Computed values

YTh3As4 (space group Pm-3m), (100) surface / the study of adsorption in HSE06 (starting from r2SCAN's structures) / ΔE_H* (HSE06) 0.11 eV / ΔE_N* (HSE06) -0.20 eV / HSE06 adsorption energy of H relative to that of N 0.313 eV
orthorhombic Ti2S (space group Pnnm, #58) / a learned potential, quasi-harmonic to first order, on a structure that the potential relaxed and DFT didn't / average linear thermal expansion coefficient at 300 K (machine-learning potential) 9.2 10⁻⁶/K / mean linear thermal expansion coefficient from 300 to 1000 K predicted by a machine-learning potential 10.2 10⁻⁶/K / MLIP-predicted mode-averaged Gruneisen parameter at T = 300 K 1.67 / thermal pressure coefficient αK_T at 300 K (MLIP) 4.11 MPa/K / α_a(300 K) from a machine-learned interatomic potential 7.9 10⁻⁶/K / linear thermal expansion coefficient along the b axis at 300 K from a machine-learned potential 10.3 10⁻⁶/K [measured: Ti2S (η): linear thermal expansion coefficient = 10.5 10⁻⁶/K (293 K)]